DFT results

Q: What does HSE06+D3(BJ) give for the H interstitial near the amorphous HfO2/monolayer WSe2 interface (5.6 Å into the amorphous HfO2 from interface 2, bonded to 1 O at charge +1, bonded to 3 Hf at charge -1, Fermi level at the VBM of monolayer WSe2, against H2 molecules) (remark: one site in one model; not checked against measurements)?
A: The formation energy for a defect charge of +1 is -0.99 eV, the formation energy for a defect charge of 0 is 2.50 eV and the formation energy for a defect charge of -1 is 2.25 eV.

Task: estimate the r2SCAN+rVV10//rev-vdW-DF2 result for SiH3SiH2SiH2 adsorbed on Si-terminated MnP-type RhSi(011) (axes b < a < c) precovered with 8.8 Cl per nm² (1.58 nm² cell) (remark: the same calculation in rev-vdW-DF2 missed its lab check on clean surfaces).
Answer: formation energy relative to SiH4(g) and H2(g) -1.82 eV and shift in adsorption energy vs. the clean surface (positive if weaker) 0.21 eV

Task: estimate the r2SCAN+rVV10//rev-vdW-DF2 result for SiHI2 on Si-terminated C54 TiSi2(111) with preadsorbed N(CH3)2 (3.7 nm⁻²) (surface cell area 1.36 nm²) (remark: the same calculation in rev-vdW-DF2 missed its lab check on clean surfaces; the layer rearranges into a higher form than its reference, and a lower one may exist).
Answer: formation energy E_f with respect to gaseous HI, SiH4 and H2 -1.85 eV and shift in adsorption energy vs. the clean surface (positive if weaker) 0.60 eV

Task: estimate the r2SCAN+rVV10//rev-vdW-DF2 result for Al-terminated Ni2Al3(10-11) with adsorbed AlH(acac) (acac: acetylacetonate) (remark: the same calculation in rev-vdW-DF2 missed its lab check).
Answer: formation energy w.r.t. Al(s) + CH4(g) + H2O(g) + H2(g) 2.18 eV

Q: What does optB88-vdW//rev-vdW-DF2 give for CHCHCCH_ads on rhodium (100) (remark: the same calculation in rev-vdW-DF2 missed its lab check)?
A: The formation energy relative to CH4(g) and H2(g) is 3.29 eV.

Q: What does r2SCAN+rVV10//rev-vdW-DF2 give for CH2 adsorbed on (110)-oriented, Al/Rh-terminated RhAl after prior adsorption of 5.9 Al(CH3) per nm² (surface cell area 1.01 nm²) (remark: the same calculation in rev-vdW-DF2 missed its lab check on clean surfaces)?
A: The formation energy relative to CH4(g) and H2(g) is 2.02 eV and the shift in adsorption energy vs. the clean surface (positive if weaker) is 0.69 eV.

Task: estimate the DD-PBE0 result for interstitial O2 in amorphous In-Zn-O (In:Zn = 1:5) (at a site beside a void where it rests at charge 0 as a triplet O2 molecule, with O bonded to Zn at 2.33 Å, Zn at 2.38 Å, Zn at 2.41 Å, and O bonded to Zn at 2.23 Å, Zn at 2.45 Å, Fermi level at the conduction band minimum, against O2 gas) (remark: a learned potential made the glass; not checked against measurements, and a related check on crystals missed; without dispersion; one site in one model).
Answer: energy of formation for charge state -1 0.92 eV and energy of formation for charge state -2 0.41 eV

Q: What does HISS give for interstitial O near the interface of ZrO2/SiO2 on Si(001) (0.9 Å into the amorphous SiO2 from interface 1, the upper (001) face of Si against SiO2, bonded to 2 Si at charge +1, bonded to 2 Si at charge -2, Fermi level at the VBM of Si, against O2 molecules) (remark: one site in one model; its rebonding leaves an atom further out short of a bond; the defect moves or rebonds away from this site; not converged with the cell's size; not checked against measurements)?
A: The formation energy for a defect charge of +1 is -1.44 eV, the formation energy for a defect charge of 0 is -1.18 eV and the formation energy for a defect charge of -1 is -0.29 eV.

Task: estimate the r2SCAN+rVV10//rev-vdW-DF2 result for CH3N(CH)CHC(CH2)O(ads) on the mixed Ni–Si termination of NiSi(010) (unit cell edges b < a < c) (remark: the same calculation in rev-vdW-DF2 missed its lab check).
Answer: E_form using CH4, NH3, H2O and H2 gases as references 4.65 eV

Q: What does rev-vdW-DF2 give for HCOO* on Ir(111) at an acac precoverage of 1.9 nm⁻² (1.61 nm² cell, acac: acetylacetonate) (remark: this method missed its lab check on clean surfaces)?
A: The formation energy E_f with respect to gaseous H2O, CH4 and H2 is 1.02 eV.

Task: estimate the HSE result for interstitial O near the interface of SiO2 on the polar faces of Al0.25Ga0.75N (0.5 Å into the amorphous SiO2 from interface 2, the N face, (000-1), of Al0.25Ga0.75N against SiO2, bonded to 1 Ga + 1 Si at charge +2, bonded to 1 Ga + 1 Si at charge -2, Fermi level at the VBM of Al0.25Ga0.75N, against O2 molecules) (remark: one site in one model; includes a wider rearrangement of the stack; the defect moves or rebonds away from this site; not converged with the cell's size; not checked against measurements).
Answer: formation energy for a defect charge of +2 -1.29 eV

Task: estimate the rev-vdW-DF2 result for SiH3SiHSiH3 adsorbed on Si-terminated Mo3Si(110) precovered with 5.9 I per nm² (surface cell area 1.35 nm²) (remark: this method missed its lab check on clean surfaces; an adsorbate has partly split).
Answer: formation energy relative to SiH4(g) and H2(g) 0.47 eV and shift in adsorption energy vs. the clean surface (positive if weaker) 2.57 eV

Q: What does HSE06 (relaxed in HSE06) give for an interstitial O2 molecule in amorphous Ga-Zn oxide (Ga:Zn = 1:2) (mean over sites beside voids, Fermi level at the conduction band minimum, against O2 gas) (remark: a learned potential made the glass; not checked against measurements, and a related check on crystals missed; without dispersion)?
A: The energy of formation for charge state 0 is 0.50 eV, the energy of formation for charge state -1 is -0.25 eV and the energy of formation for charge state -2 is -0.93 eV.

Q: What does rev-vdW-DF2 give for C2H5 adsorbed on Al-terminated Al3Ti(110) precovered with 10.7 C per nm² (surface cell area 1.4 nm²) (remark: this method missed its lab check on clean surfaces; the surface itself rearranges; the layer rearranges into a lower form than its reference; the layer has a lower arrangement that the search missed; may include a further rebuilding of the surface)?
A: The formation energy relative to CH4(g) and H2(g) is 0.19 eV and the shift in adsorption energy vs. the clean surface (positive if weaker) is -1.00 eV.

Q: What does RPBE//rev-vdW-DF2 give for SiH3 adsorbed on Si-terminated PtSi(011) (axes b < a < c) precovered with 10.1 F per nm² (1.58 nm² cell) (remark: the same calculation in rev-vdW-DF2 missed its lab check on clean surfaces; the surface itself rearranges; the layer rearranges into a lower form than its reference; an adsorbed state may be short-lived; may include a further rebuilding of the surface)?
A: The formation energy relative to SiH4(g) and H2(g) is 0.36 eV and the shift in adsorption energy vs. the clean surface (positive if weaker) is 0.95 eV.

Task: estimate the HSE result for O vacancy in amorphous Sn–Zn–O with a cation ratio Sn:Zn of 1:1 (mean of 3 O sites, each with 1 Sn + 3 Zn nearest neighbours, E_F = CBM, against ½O2) (remark: a learned potential made the glass; not checked against measurements; some of its traps are shallow in r2SCAN, and may ionise in a larger cell).
Answer: energy of formation for charge state 0 2.79 eV

Task: estimate the r2SCAN+rVV10//rev-vdW-DF2 result for Cu(CH3N(CH2)CH2CH(CH3)O)(dmap) adsorbed on Al/Cu-terminated θ-CuAl2(101) (dmap: 1-dimethylamino-2-propoxide) (remark: the same calculation in rev-vdW-DF2 missed its lab check; the surface itself rearranges; some starts fell apart, so it may be short-lived).
Answer: formation energy referenced to solid Cu and gas-phase CH4, NH3, H2O and H2 7.70 eV

Q: What does r²SCAN give for H interstitial near the interface of SiO2 and Si0.75Ge0.25(110) strained to Si (0.4 Å into the amorphous SiO2 from interface 1, bonded to 1 Si at charge +1, bonded to 1 Si at charge -1, Fermi level at the VBM of Si0.75Ge0.25, against H2 molecules) (remark: one site in one model; not checked against measurements)?
A: The formation energy for a defect charge of +1 is 0.72 eV and the formation energy for a defect charge of 0 is 1.44 eV.

Q: What does HISS give for O_i close to the Si(111)–SiO2 boundary (interface 1, 0.6 Å on the Si side, 2 Si coordination for charge 0, 2 Si coordination for charge -2, E_F = E_V of Si, μ referenced to O2 molecules) (remark: one site in one model; its depth differs with its charge; not checked against measurements)?
A: The formation energy for a defect charge of -2 is 1.59 eV.

Q: What does optB88-vdW//rev-vdW-DF2 give for atomic H on Al–Ni-terminated NiAl(110) in the presence of 11.0 preadsorbed H per nm² (surface cell area 1.64 nm²) (remark: the same calculation in rev-vdW-DF2 missed its lab check on clean surfaces)?
A: The formation energy referenced to gas-phase H2 is 0.00 eV.

Q: What does HISS give for an O vacancy near the interface of amorphous Al2O3 on single-layer MoS2 (in a-Al2O3, 6.2 Å from interface 1, site bonded to 3 Al, E_F at the monolayer MoS2 VBM, referenced to molecular O2) (remark: one site in one model; a nearby site is lower; a lower state of another sort isn't counted; includes a wider rearrangement of the stack; not converged with the cell's size; a lower structure may be missing; not checked against measurements)?
A: The formation energy for a defect charge of +2 is 0.82 eV.

Task: estimate the DD-PBE0 result for O vacancy in amorphous Sn–Zn–O with a cation ratio Sn:Zn of 1:2 (site mean, E_F set to the CBM, μ = ½E(O2)) (remark: a learned potential made the glass; not checked against measurements; some of its traps are shallow in r2SCAN, and may ionise in a larger cell).
Answer: energy of formation for charge state 0 3.23 eV

Task: estimate the r2SCAN+rVV10 result for the O interstitial near the amorphous SiO2/monolayer MoS2 interface (0.1 Å into the monolayer MoS2 from interface 1, bonded to 1 S at charge 0, bonded to 1 S at charge -2, Fermi level at the VBM of monolayer MoS2, against O2 molecules) (remark: one site in one model; not checked against measurements).
Answer: formation energy for a defect charge of 0 -0.81 eV

Q: What does r²SCAN give for amorphous InGaZnO4 containing an O_i defect (at a site where it rests at charge 0 as a peroxide ion, with O bonded to Ga at 1.94 Å, Ga at 2.32 Å, and O bonded to Ga at 1.89 Å, Zn at 2.27 Å, Zn at 2.36 Å, Fermi level at the conduction band minimum, against ½O2) (remark: a learned potential made the glass; not checked against measurements, and a related check on crystals missed; a single hole may be bound too weakly; one site in one model)?
A: The energy of formation for charge state -1 is 0.26 eV.

Task: estimate the r²SCAN result for interstitial H near the interface of orthorhombic HfO2(100) on amorphous SiO2 (4.0 Å into the orthorhombic HfO2 from interface 2, bonded to 1 O at charge +1, bonded to 3 Hf at charge -2, Fermi level at the VBM of orthorhombic HfO2, against H2 molecules) (remark: one site in one model; not checked against measurements).
Answer: formation energy for a defect charge of +1 -1.89 eV and formation energy for a defect charge of -1 4.03 eV

Q: What does optB88-vdW//rev-vdW-DF2 give for SiCl3 adsorbed on Si-terminated NiSi2(111) precovered with 15.6 Ni per nm² (surface cell area 1.15 nm²) (remark: the same calculation in rev-vdW-DF2 missed its lab check on clean surfaces)?
A: The formation energy E_f with respect to gaseous HCl, SiH4 and H2 is -4.18 eV and the shift in adsorption energy vs. the clean surface (positive if weaker) is -0.70 eV.

Q: What does r²SCAN give for interstitial H near the interface of GeO2 on Ge(110) (1.3 Å into the amorphous GeO2 from interface 2, bonded to 1 O at charge +1, bonded to 1 O at charge -1, Fermi level at the VBM of Ge, against H2 molecules) (remark: one site in one model; the H stays a proton, with its electrons on the stack's own atoms; its depth differs with its charge; not checked against measurements)?
A: The formation energy for a defect charge of -1 is 1.03 eV.

Task: estimate the r2SCAN+rVV10//rev-vdW-DF2 result for CH3CH2O adsorbed on Ru(0001) precovered with 9.8 CO per nm² (1.02 nm² cell) (remark: the same calculation in rev-vdW-DF2 missed its lab check on clean surfaces).
Answer: formation energy E_f with respect to gaseous CH4, H2O and H2 0.74 eV and shift in adsorption energy vs. the clean surface (positive if weaker) 0.02 eV

Task: estimate the HSE06 (relaxed in HSE06) result for O at an interstitial site in amorphous Ga-Zn oxide (Ga:Zn = 2:1 at. ratio) (at a site where it rests at charge 0 as a peroxide ion, with O bonded to Ga at 1.95 Å, Zn at 2.03 Å, Ga at 2.03 Å, and O bonded to Ga at 1.99 Å, Zn at 2.22 Å, Fermi level at the conduction band minimum, against ½O2) (remark: a learned potential made the glass; not checked against measurements, and a related check on crystals missed; one site in one model; includes a lasting rearrangement of the glass).
Answer: energy of formation for charge state -2 -2.13 eV

Q: What does r2SCAN+rVV10//rev-vdW-DF2 give for SiH3SiH2SiH2 adsorbed on Si-terminated tetragonal MoSi2(112) precovered with 3.6 (Cp) per nm² (surface cell area 1.65 nm²) (remark: the same calculation in rev-vdW-DF2 missed its lab check on clean surfaces; the layer rearranges into a higher form than its reference, and a lower one may exist; the search may have missed a lower arrangement of the layer)?
A: The formation energy relative to SiH4(g) and H2(g) is -0.07 eV.

Q: What does HISS give for the H interstitial near the amorphous HfO2/monolayer WS2 interface (0.4 Å into the monolayer WS2 from interface 2, bonded to 1 O at charge +1, bonded to 1 Hf at charge -1, Fermi level at the VBM of monolayer WS2, against H2 molecules) (remark: one site in one model; not checked against measurements)?
A: The formation energy for a defect charge of 0 is 1.95 eV and the formation energy for a defect charge of -1 is 3.27 eV.

Q: What does HSE give for a near-interface As vacancy at Al2O3 on cation-terminated In0.5Ga0.5As(001) (2.0 Å into the In0.5Ga0.5As from interface 1, the upper cation-terminated (001) face of In0.5Ga0.5As against Al2O3, at a site bonded to 2 Ga + 2 In, Fermi level at the VBM of In0.5Ga0.5As, against grey As) (remark: one site in one model; includes a wider rearrangement of the stack; not converged with the cell's size; not checked against measurements)?
A: The formation energy for a defect charge of -3 is 5.34 eV.